{"compound": "PtNi4CuAl4", "space_group": "#38", "method": "r2SCAN", "near-Fermi-level density of states (DOS, window half-width ≈ 0.2 eV) [states/eV per atom]": 0.485}
{"compound": "NpIr2", "space_group": "Fd-3m", "system": "Sr substituting for Np, 1 in 8", "method": "PBEsol", "near-Fermi-level density of states (DOS, window half-width ≈ 0.4 eV) [states/eV per atom]": 1.970, "near-EF spin polarization [%]": 62.62, "net magnetic moment of the simulation cell (spin only) [Bohr magnetons]": 23.56, "maximum site-projected spin moment [Bohr magnetons]": 3.293}